Simulation summary

Calculations on the acid dissociation [Ga(C₄H₄O₆)(H₂O)₄]⁺(aq) ⇌ [Ga(C₄H₃O₆)(H₂O)₃](aq) + H₂O + H⁺(aq) (ligand, in any protonation state: L-tartrate) with r²SCAN-D4/SMD//B3LYP-D4 with no outer waters and a literature proton hydration energy (remark: the same calculation in ωB97M-V/SMD missed its lab check; the method's mean absolute error on like measurements is 4.0 log units) yield an acidity constant pK_a at 25 °C of 0.1. Calculations on the gas-phase reaction Ir(CO)3(NO) → Ir(CO)3 + NO with a collision-limit estimate on r²SCAN-D4//PBE0-D3(BJ) (remark: not checked against measurements) yield a log10 of an upper bound on the high-pressure rate constant in s⁻¹ at 200 °C of -4.8, a log10 of an upper bound on the high-pressure rate constant in s⁻¹ at 300 °C of -0.6 and a log10 of an upper bound on the high-pressure rate constant in s⁻¹ at 400 °C of 2.4. With ωB97X-D3(BJ), we obtain for gaseous Rh(EtCp)(C2H4) (name: (ethylcyclopentadienyl)(ethylene)rhodium) a shortest central atom–ligand distance d(Rh–C) of 2.063 Å, a maximum Rh–C distance (central atom to ligand) of 2.272 Å and a C2H4-Rh-EtCp angle of 144 degrees. Calculations on GaN etching in water (cluster Ga(OH)₂(H₂O)-NHGa(OH)₂(H₂O), Ga-N bond broken by 2 HF) (with 3 extra waters treated explicitly, 1 mol L⁻¹ preassembled etchant, metal first coordinates the incoming group) with r²SCAN-D4/SMD//B3LYP-D4 (remark: this method missed its lab check; includes the metal's uptake of water; the metal may hold too few waters; forms with a further bridge, which can be much lower, were left out) yield a Gibbs free energy of the reactant complex relative to the separated reactants at 25 °C of -34.7 kJ/mol, a Gibbs energy of activation for TS1 measured from the separated reactants (Ga-F formation and H transfer, 25 °C) of -21.3 kJ/mol, a relative Gibbs energy of intermediate 1 (bond intact, new group other than H2O on the metal center, 25 °C, separated reactants = 0) of -42.5 kJ/mol, a free energy of the second transition state (formation of the Ga–F bond) relative to the isolated reactants at 25 °C of -16.2 kJ/mol, a Gibbs free energy of the second intermediate (bond intact, new non-water ligand on the metal) relative to the separated reactants at 25 °C of -68.2 kJ/mol and a free energy of the product complex with respect to the isolated reactants at 25 °C of -79.5 kJ/mol. With PBE0-D3(BJ)//ωB97X-D3(BJ), we obtain for the gas-phase dissociative electron attachment e⁻ + AsPhCl2 → AsPhCl⁻ + Cl (remark: not checked against measurements) a thermodynamic threshold energy at 0 K of 1.56 eV. Calculations on gaseous CH2FCHF2⁻ (doublet, in loosely held pieces, anion of: 1,1,2-trifluoroethane) with ωB97X-D3(BJ) (remark: the ion is at best metastable) yield a C-F distance (min.) of 1.394 Å, a C-H distance (min.) of 1.083 Å and a r(C-C) of 1.471 Å. With transition-state theory on HSE06-D3(BJ)//r²SCAN+rVV10 with a ωB97M-V cluster correction, we obtain for the reaction Br* + H* → HBr(g) (recombinative desorption) at the two atoms of one dimer (Si-Br and Si-H) on otherwise passivated Si(001)-(2×1):Cl surface (2.36 nm² supercell) (remark: r2SCAN+rVV10 missed its lab check on barriers; the products lie above the transition state; the saddle may be that of another motion) a common logarithm of the barrier-crossing rate coefficient in s⁻¹ at 400 °C of -5.3, a common logarithm of the barrier-crossing rate coefficient in s⁻¹ at 600 °C of -0.9, a common logarithm of the barrier-crossing rate coefficient in s⁻¹ at 800 °C of 1.9 and a common logarithm of the barrier-crossing rate coefficient in s⁻¹ at 1000 °C of 3.8. Calculations on the reaction GeH4(g) → GeH3* + H* (dissociative adsorption) at neighbouring atoms of two dimers in one row (bare Ge and bare Ge) on adsorbate-free Si(001)-(2×1) (2.36 nm² surface cell) with transition-state theory on rev-vdW-DF2//r²SCAN+rVV10 (remark: r2SCAN+rVV10 missed its lab check on barriers; a state with two lone dangling bonds may have a lower, spin-polarized form) yield a log10[k(800 °C)/s⁻¹], starting from the adsorbed state of 9.3 and a log10[k(1000 °C)/s⁻¹], starting from the adsorbed state of 9.7. With HSE06-D3(BJ)//r²SCAN+rVV10, we obtain for an inhibitor layer of phenol (bound by phenol → C6H5O* + H*, opening a bond of the surface) on methylated a-SiO₂ representing SiOCH, with surface densities of 2.8 nm⁻² for Si-CH₃ and 1.4 nm⁻² for OH (1.45 nm² supercell) (remark: r2SCAN+rVV10 missed its lab check on layers' densities and losses; one patch of a glass that a learned potential made; the slab may have a lower form; this layer may not form) a mean reaction energy of the molecules added between 0 and 0.7 per nm² of -1.00 eV, a mean reaction energy of the molecules added between 0.7 and 1.4 per nm² of -0.77 eV, a mean reaction energy of the molecules added between 1.4 and 2.1 per nm² of -1.12 eV, a mean reaction energy of the molecules added between 2.1 and 2.8 per nm² of -0.49 eV and a mean reaction energy of the molecules added between 2.8 and 3.4 per nm² of -0.85 eV. With r²SCAN on r²SCAN+rVV10 geometries, we obtain for a Cl atom (in Cl3Hf; bonded to Hf; one of 2 alike) of the adsorbed product of the step HfCl4 → HfCl3* + Cl* on uncovered (111) face of iridium (at a coverage of 0.98/nm²) (remark: the product may have lower forms) a ground-state QTAIM charge of Cl of -0.60 e, a final-state Bader charge of Cl, including the core-hole charge of 0.05 e, an increase in the adsorbate's Bader electron population with the core hole (an overestimate of the charge transfer) of 0.59 and a difference between the highest and lowest initial-state Cl 2p3/2 shifts of like atoms of 0.10 eV. Calculations on gaseous Ni(PF3)⁻ (doublet, anion of: (trifluorophosphine)nickel) with ωB97X-D3(BJ) yield an internuclear separation R(Ni–P) of 1.938 Å. With PBEsol (partly with r²SCAN force constants) + T-matrix and Boltzmann transport, we obtain for Si on the B site (Si_B) in cubic BAs (space group F4̄3m) (1×10²⁰ cm⁻³ of defects in the +1 charge state, neglecting phonon-carrier scattering) (remark: the same calculation in r2SCAN missed its lab check on dopants that give free carriers) an average phonon-defect scattering rate at 1.5 THz due to force-constant changes only of 0.051 ns⁻¹, an average phonon-defect scattering rate at 2 THz due to force-constant changes only of 0.18 ns⁻¹, an average phonon-defect scattering rate at 3 THz due to force-constant changes only of 1.6 ns⁻¹, an average phonon-defect scattering rate at 4 THz due to force-constant changes only of 21 ns⁻¹, an average phonon-defect scattering rate at 6 THz due to force-constant changes only of 29 ns⁻¹ and an average phonon-defect scattering rate at 8 THz due to force-constant changes only of 11 ns⁻¹. Calculations on 1,2,4-triazole adsorbed on bare Cu(111) (0.88 nm² cell, gas at 10 Pa) with transition-state theory on rev-vdW-DF2//r²SCAN+rVV10 (remark: this method missed its lab check on desorption) yield a log10 of the fractional coverage of physisorbed or chemisorbed intact molecules in equilibrium with the gas at 250 °C, not counting reactions of -5.7. Calculations on a Cl atom (in Cl4Mo; bonded to Mo, and to Mo of the surface) of reacted MoCl5 (split into Cl4Mo (on Mo and O) and Cl (on Mo)) on Mo(110) surface with a 1/2 ML (2×1) oxygen overlayer in threefold sites (at a coverage of 0.89/nm²) with r²SCAN on r²SCAN+rVV10 geometries (remark: other products may be lower) yield a ground-state QTAIM charge of Cl of -0.55 e, a final-state Bader charge of Cl, including the core-hole charge of -0.02 e and an increase in the adsorbate's Bader electron population with the core hole (an overestimate of the charge transfer) of 0.64. With HISS, we obtain for interstitial oxygen in amorphous indium gallium oxide (In:Ga = 1:5) (at a site where it rests at charge 0 as a peroxide ion, with O bonded to Ga at 1.88 Å, Ga at 1.96 Å, and O bonded to Ga at 1.87 Å) (remark: a learned potential made the glass; not checked against measurements, and a related check on crystals missed; one site in one model) a charge-state transition level (0/2-) under the CBM of 1.54 eV and a charge-state transition level (0/2-) referenced to the VBM of 2.24 eV. Calculations on N₂H₄(a) + Br(a) → NH₂NH(a) + HBr(a) on an ε-TaN(101̄1) slab terminated by N atoms with r²SCAN+rVV10//rev-vdW-DF2 (remark: not checked against measurements) yield a reaction energy at infinite separation of the adsorbed species of 1.40 eV.